Computed values

a free-standing (001) film of 7 cation layers cut from polar orthorhombic (Pca21) Hf0.5Zr0.5O2, polar axis c, Hf and Zr in alternate planes, bare, faces named by its polarization as cut
functional: one-shot HSE06 on r²SCAN+rVV10 orbitals and geometries
remark: not checked against measurements; the film left that phase as it relaxed, and what it became depends on the search; the k-mesh can miss a band edge
ionisation energy (polarization's positive face): 8.21 eV
ionisation energy (polarization's negative face): 8.12 eV
electron affinity (polarization's positive face): 2.87 eV
electron affinity (polarization's negative face): 2.77 eV
computed band gap (counting any surface states): 5.3 eV

free-standing HfO2 slab (parent phase: cubic Fm-3m, orientation: (111), cation layers: 5), at -1.5% biaxial strain, bare, held to its symmetry
functional: r²SCAN+rVV10
remark: the same calculation in HSE06 missed its lab check; keeps its phase only while its symmetry is held; the k-mesh can miss a band edge
ionisation energy (from the bulk band edge, mean of both faces): 7.33 eV

freestanding (-101)-oriented monoclinic ZrO2 (P21/c) thin film with a thickness of 10 cation layers, pristine surface
functional: one-shot HSE06 on r²SCAN+rVV10 orbitals and geometries
remark: not checked against measurements; the k-mesh can miss a band edge
ionisation energy (mean of both faces): 7.39 eV
electron affinity (mean of both faces): 1.93 eV
computed band gap (counting any surface states): 5.5 eV